According to r2SCAN, an O atom (bonded to 1 In, 1 Ga and 1 Zn; 3.04 Å from the defect) at interstitial H (charge -1; as a hydroxyl; nearest metals Zn at 2.5 Å, In at 2.5 Å, In at 2.7 Å, Zn at 2.7 Å and Zn at 2.8 Å) in a-InGaZnO$_{4}$ (cooling rate 270 K/ps) (remark: not checked against measurements; a learned potential made the glass; the structure isn't a minimum in HSE06; it may ionize in a larger cell; metals trap two of the electrons, and in HSE06 such forms are almost never as stable as charge +1; includes a lasting rearrangement of the glass; without the cell's charged background, about 0.2 eV higher per unit of positive charge; with the core hole its sign may differ) has an initial-state contribution to the O 1s binding energy shift from the average over O atoms in the defect-free film of -0.21 eV and a change in the atom's initial-state O 1s binding energy on introducing the defect of -0.15 eV.